Within LDA, Th2Zn (I4/mcm) is found to have a density of 11.71 g/cm³ and a states at Fermi level of 1.04 per eV per atom.

Within r2SCAN+rVV10, tetragonal Ag3GaTe2I2 (P-4m2) is found to have a density of 5.81 g/cm³, an energy above competing phases of 34 meV/atom and a cohesive energy of 2.81 eV/atom.

Cu3Zn2S5 (P63/mmc) was studied in r2SCAN, where its density equals 4.44 g/cm³, its cohesive energy equals 3.48 eV/atom and its states at Fermi level equals 0.167 per eV per atom.

LuNiSn4 (Cmcm) was studied in PBEsol, where its density equals 8.93 g/cm³ and its states at Fermi level equals 0.35 per eV per atom.

orthorhombic BaVN2 (Cmce) was studied in r2SCAN, where its density equals 5.43 g/cm³, its energy above competing phases equals 25 meV/atom and its cohesive energy equals 5.36 eV/atom.

monoclinic lithium azide (LiN3) (C2/m) was studied in r2SCAN+D4, where its density equals 1.93 g/cm³. In experiments on it, the density is 1.83 g/cm³ (monoclinic).

Within r2SCAN, cubic Tc3As7 (Im-3m) is found to have a density of 8.07 g/cm³, an energy above competing phases of 24 meV/atom, a cohesive energy of 4.12 eV/atom and a states at Fermi level of 0.46 per eV per atom.

trigonal BaAuBr (P-3m1) was studied in r2SCAN+rVV10, where its density equals 6.63 g/cm³, its energy above competing phases equals 129 meV/atom and its cohesive energy equals 4.04 eV/atom.

Within r2SCAN, orthorhombic Ba2ZnAs2 (Ibam) is found to have a density of 5.29 g/cm³, an energy above competing phases of -64 meV/atom and a cohesive energy of 3.42 eV/atom.

cubic TaVTc2 (Fm-3m) was studied in r2SCAN, where its density equals 11.98 g/cm³, its energy above competing phases equals 49 meV/atom, its cohesive energy equals 6.75 eV/atom and its states at Fermi level equals 0.31 per eV per atom.

BaTiS3 (P63mc) was studied in r2SCAN, where its density equals 3.99 g/cm³, its energy above competing phases equals 8 meV/atom and its cohesive energy equals 5.06 eV/atom.

trigonal La2SiH2 (P-3m1) was studied in r2SCAN, where its density equals 4.60 g/cm³, its energy above competing phases equals 130 meV/atom and its states at Fermi level equals 0.25 per eV per atom.

Ir2As (Fm-3m) was studied in r2SCAN, where its density equals 16.24 g/cm³, its energy above competing phases equals 235 meV/atom, its cohesive energy equals 5.75 eV/atom and its states at Fermi level equals 0.27 per eV per atom.

Within r2SCAN, tetragonal LaMgSi2 (I4_1/amd) is found to have a density of 4.21 g/cm³, an energy above competing phases of 39 meV/atom, a cohesive energy of 4.33 eV/atom and a states at Fermi level of 0.41 per eV per atom.

hexagonal RuPdB2 (P-6m2) was studied in PBE, where its density equals 8.96 g/cm³, its energy above competing phases equals 139 meV/atom, its cohesive energy equals 5.91 eV/atom and its states at Fermi level equals 0.16 per eV per atom.

Within r2SCAN+D4, rhombohedral aluminum oxyhydroxide (AlO(OH)) (R3m) is found to have a density of 3.20 g/cm³ and an energy above competing phases of 26 meV/atom. Experiment gives AlO(OH) (diaspore, Pnma) a density of 3.39 g/cm³ (natural, about 1.6% SiO2 and 1.4% Fe2O3).

Within r2SCAN, rhombohedral LaRh2Al (R-3m) is found to have a density of 8.51 g/cm³, a cohesive energy of 5.52 eV/atom and a states at Fermi level of 0.458 per eV per atom.

Within r2SCAN+rVV10, rhombohedral AuAlSe2 (R-3m) is found to have a density of 7.04 g/cm³, an energy above competing phases of 48 meV/atom and a cohesive energy of 3.84 eV/atom.

Within r2SCAN, PdAlO2 (P63/mmc) is found to have a density of 6.63 g/cm³, an energy above competing phases of -11 meV/atom, a cohesive energy of 5.57 eV/atom and a states at Fermi level of 0.11 per eV per atom.

Within r2SCAN, orthorhombic ordered Cs0.75Na0.25Ge (Cmcm) is found to have a density of 4.09 g/cm³, an energy above competing phases of -6 meV/atom and a cohesive energy of 2.63 eV/atom.

orthorhombic strontium chlorite (Sr(ClO2)2) (Ccce) was studied in r2SCAN+rVV10, where its density equals 3.43 g/cm³, its energy above competing phases equals 278 meV/atom and its cohesive energy equals 3.30 eV/atom. When Sr(ClO2)2 (phase not stated) is measured, the density is 3.23 g/cm³ (298 K).

Ca2BrF2 (R-3m) was studied in optB86b-vdW, where its density equals 3.08 g/cm³ and its energy above competing phases equals 102 meV/atom.

Within optB86b-vdW, monoclinic indium monosulfide (InS) (C2/m) is found to have a density of 5.21 g/cm³ and an energy above competing phases of 8 meV/atom. As measured, InS (Pnnm) has a density of 5.18 g/cm³.

Within r2SCAN, hexagonal CaNbB4 (P6/mmm) is found to have a density of 4.67 g/cm³, an energy above competing phases of 1 meV/atom, a cohesive energy of 6.14 eV/atom and a states at Fermi level of 0.35 per eV per atom.

tetragonal Ag2BaSiTe4 (I-42m) was studied in r2SCAN+rVV10, where its density equals 5.88 g/cm³, its energy above competing phases equals 16 meV/atom and its cohesive energy equals 3.54 eV/atom.

Within r2SCAN+rVV10, Sn2TeBr2 (P-3m1) is found to have a density of 5.27 g/cm³ and a cohesive energy of 3.04 eV/atom.

Within r2SCAN+rVV10, 3R-zirconium dichloride (R3m) is found to have a density of 4.19 g/cm³, an energy above competing phases of -103 meV/atom and a cohesive energy of 4.91 eV/atom.

hexagonal Li3Rh4H4 (P-6m2) was studied in r2SCAN, where its density equals 7.10 g/cm³, its cohesive energy equals 3.34 eV/atom and its states at Fermi level equals 0.374 per eV per atom.

monoclinic GeWO4 (C2/c) was studied in r2SCAN+D4, where its density equals 6.99 g/cm³, its energy above competing phases equals 88 meV/atom and its states at Fermi level equals 0.03 per eV per atom.

orthorhombic Cs2AgSnCl5 (Ima2) was studied in r2SCAN, where its density equals 3.51 g/cm³, its energy above competing phases equals 64 meV/atom and its cohesive energy equals 3.10 eV/atom.

Nb5W (Cmmm) was studied in B3LYP, where its density equals 9.99 g/cm³.

Within r2SCAN+D4, HfO(SO4) (Cmcm) is found to have a density of 4.30 g/cm³.